DFT results

CH$_{8}$CuN$_{2}$O$_{5}$P$_{2}$ (C2/c, No. 15)
functional: r2SCAN+rVV10
formation energy: -0.9 eV/atom

monoclinic Au1 Cl3 K1 (No. 14)
functional: r2SCAN+rVV10
formation energy: -1.2 eV/atom

Bi$_{6}$Mg$_{2}$La$_{3}$ (C2/m, No. 12)
functional: r2SCAN+rVV10
formation energy: -0.8 eV/atom

MnTiAs (P$\bar{6}$2m, No. 189)
functional: DFT (r2SCAN)
formation energy: -0.7 eV/atom

NiPbRb$_{2}$F$_{6}$ (Fm$\bar{3}$m, No. 225)
functional: r2SCAN+U
formation energy: -2.7 eV/atom

Sn$_{2}$SmLi (Cmcm, No. 63)
functional: DFT (r2SCAN)
formation energy: -0.6 eV/atom

K$_{2}$SnF$_{6}$·H$_{2}$O (Fddd, No. 70)
functional: DFT (r2SCAN)
formation energy: -2.5 eV/atom

AuPd$_{5}$Sc$_{6}$ (Cmmm, No. 65)
functional: DFT (r2SCAN)
formation energy: -0.9 eV/atom

Ag$_{9}$Pd$_{3}$Sr (C2/m, No. 12)
functional: DFT (r2SCAN)
formation energy: -0.2 eV/atom

SnCaCl$_{4}$ (C2/m, No. 12)
functional: r2SCAN+rVV10
formation energy: -2.0 eV/atom

CoS$_{2}$ (C2/m, No. 12)
functional: DFT (r2SCAN)
formation energy: -0.4 eV/atom
observed: CoS2 (cubic, Pa-3): formation enthalpy = -153.1 kJ/mol (298 K)

GaNi$_{4}$Ca$_{2}$Si$_{3}$ (P$\bar{4}$m2, No. 115)
functional: DFT (r2SCAN)
formation energy: -0.6 eV/atom

CoFeMg$_{2}$Ge$_{2}$ (Ibam, No. 72)
functional: DFT (r2SCAN)
formation energy: -0.2 eV/atom

C$_{18}$H$_{19}$NO$_{2}$ (P$\bar{1}$, No. 2)
functional: r2SCAN+rVV10
formation energy: -0.1 eV/atom

GdO$_{2}$H$_{2}$Br (P2$_{1}$/m, No. 11)
functional: r2SCAN+rVV10
formation energy: -2.2 eV/atom

In$_{2}$TlBr$_{2}$Cl (I4/mmm, No. 139)
functional: r2SCAN+rVV10
formation energy: -0.8 eV/atom

Rh$_{5}$LaAs$_{2}$ (Immm, No. 71)
functional: DFT (r2SCAN)
formation energy: -0.7 eV/atom

TiMnSr$_{2}$O$_{6}$ (P4/mmm, No. 123)
functional: r2SCAN+U
formation energy: -3.0 eV/atom

Ta$_{2}$CoF$_{12}$ (P$\bar{1}$, No. 2)
functional: r2SCAN+U+rVV10
formation energy: -3.3 eV/atom

In$_{3}$Tl$_{2}$NaI$_{6}$ (C2/m, No. 12)
functional: r2SCAN+rVV10
formation energy: -0.7 eV/atom

Ir$_{2}$EuSi$_{2}$ (I4/mmm, No. 139)
functional: DFT (r2SCAN)
formation energy: -1.1 eV/atom

FeNi$_{2}$Te$_{6}$ (C2/m, No. 12)
functional: r2SCAN+rVV10
formation energy: -0.2 eV/atom

PtNi$_{3}$Si$_{4}$ (P2$_{1}$/m, No. 11)
functional: DFT (r2SCAN)
formation energy: -0.5 eV/atom

AuLaSe$_{2}$ (Pbcm, No. 57)
functional: r2SCAN+rVV10
formation energy: -1.5 eV/atom

CuNi$_{6}$Fe$_{5}$ (Cmmm, No. 65)
functional: DFT (r2SCAN)
formation energy: -0.1 eV/atom

ScRuRhAl (Pmmm)
functional: DFT (r2SCAN)
formation energy: -0.9 eV/atom

In$_{6}$Pd$_{3}$Ba$_{2}$ (P$\bar{6}$2m, No. 189)
functional: DFT (r2SCAN)
formation energy: -0.6 eV/atom

FeLaGe$_{2}$ (P$\bar{1}$, No. 2)
functional: DFT (r2SCAN)
formation energy: -0.6 eV/atom

CrNi3Rh4 (Pmma)
functional: DFT (r2SCAN)
formation energy: 0.0 eV/atom

SrReO4F (C2/m)
functional: DFT (r2SCAN)
formation energy: -2.5 eV/atom

Al$_{6}$Cu$_{3}$Rh (P3m1, No. 156)
functional: DFT (r2SCAN)
formation energy: -0.4 eV/atom

Ga$_{2}$RuMgBa (P4/mmm, No. 123)
functional: DFT (r2SCAN)
formation energy: -0.4 eV/atom